DFT results

optB86b-vdW gives the neutral In_As defect (site 6 of 7) in Al2In5As7 [P1] (vs. pure elements, 28 atoms/cell) (remark: doubtful: it includes the strain energy of another functional's geometry) a formation energy of 2.28 eV.
r2SCAN meta-GGA predicts that the Cu_Ti defect (6-fold site) in AlTi4N3 [P6_3/mmc] (4.17% Cu doping) has a lattice constant a of 2.985 Å, a lattice constant c of 23.38 Å, a mean distance from the doped site to its 6 nearest neighbours of 2.188 Å and a change in volume per atom of 0.231 %.
r2SCAN meta-GGA gives CdSiP2 chalcopyrite a volume of 21.2 Å³ per atom.
SevenNet-0 (machine-learned potential) predicts that Ni4Pt4Fe3 [Immm] (remark: doubtful: it relaxed to a cell whose proportions differ from the given one's by over 8%) has a bulk modulus of 159 GPa.
r2SCAN+rVV10 gives Li substituting for Be in Sr3BeN2O [P4/mmm] (1 in 4) a substitution energy of 2.92 eV.
LAK predicts that PbRhTiLi [F-43m] has an onset of strong absorption (10 per μm) of 1.490 eV, a reflectance at 589 nm of 57.88 %, a refractive index at 589 nm of 4.795, an extinction coefficient at 589 nm of 3.457, a refractive index at 193 nm of 1.376 and an extinction coefficient at 193 nm of 2.110.
r2SCAN meta-GGA gives a (11-20)-oriented surface of AgYOSe [R-3m] (film 3.9 angstroms in thickness) an electron affinity of 3.76 eV.
r2SCAN+SOC gives Cu2PbBaTe4 [Imma] a density of states within about 0.4 eV of the Fermi level of 0.221 states/eV per atom.
DFT (PBEsol) predicts that a (100)-oriented surface of Tl2BeSiTe4 [I-42m] (film 12.5 angstroms in thickness) has an ionization energy of 5.28 eV.
r2SCAN+D3(BJ)-ATM predicts that the neutral Va_N defect (site 6 of 8) in ZnN6 [C2] (42-atom simulation cell, Zn-rich chemical potentials) (remark: doubtful: it includes the strain energy of another functional's geometry) has a formation energy of 0.48 eV.
r2SCAN+D3(BJ) gives the Sb_Se defect in Bi2Sc2K2Se [I4/mmm] (on 1 of 5 sublattice sites) a substitution energy of 2.96 eV.
optPBE-vdW predicts that a neutral U vacancy in USb [Fm-3m] (32-atom cell, Sb-rich) (remark: doubtful: it includes the strain energy of another functional's geometry) has a formation energy of 0.67 eV.
HISS predicts that the (100) surface of Mn4GaAl [Cmmm] (7.8 Å film) (remark: doubtful) has a spin polarisation near the Fermi level of -25.51 %.
HSE06 hybrid DFT predicts that the neutral Nb_i defect in ordered Ta0.5Nb0.5P [Pc] (vs. pure elements, 32 atoms/cell) (remark: doubtful: it includes the strain energy of another functional's geometry) has a formation energy of 6.79 eV.
DFT-LDA predicts that the neutral Va_Ti defect in CsCl-type TiBe (64-atom simulation cell, Be-rich chemical potentials) (remark: doubtful: it includes the strain energy of another functional's geometry) has a formation energy of 2.61 eV.
r2SCAN meta-GGA gives BiTaTi2 [P4/mmm] a formation energy of -0.12 eV per atom.
DFT (PBEsol) predicts that the Cu_Ir defect (6-fold site) in Ir7Mn4Ge6 [Im-3m] (on 1 of 14 sublattice sites) (remark: not the ground state) has a substitution energy of 1.45 eV.
optB88-vdW predicts that a neutral Ti-on-Te antisite (site 4 of 5) in HfTi4Te10 [P-3m1] (45-atom cell) has a density of states within about 0.4 eV of the Fermi level of 0.644 states/eV per atom.
HSE06 hybrid DFT predicts that the (010) surface of Cu2SnS3 [Fdd2] (11.4 Å film) has a calculated smallest direct gap of 0.969 eV.
HSE06 hybrid DFT gives Cr8V [I4/mmm] (remark: doubtful: it includes the strain energy of another functional's geometry) a formation energy of 0.88 eV per atom.
AM05 gives a (100)-oriented surface of InAg8Au2 [C2/m] (film 14.2 angstroms in thickness) a density of states within about 0.2 eV of the Fermi level of 0.267 states/eV per atom.
DFT (PBEsol) predicts that a (010)-oriented surface of ordered Cd0.2Hg0.8S [Cm] (film 4.2 angstroms in thickness) has an ionization energy of 5.59 eV.
mBEEF gives the Pb_Al defect (site 1 of 3) in Al3Ag4 [I4mm] (on 1 of 15 sublattice sites) a density of states within about 0.4 eV of the Fermi level of 0.324 states/eV per atom.
vdW-DF3-opt2 gives Al2GeO5 [Cmcm] a hole mass (harmonic mean over directions) of 2.212 m_e.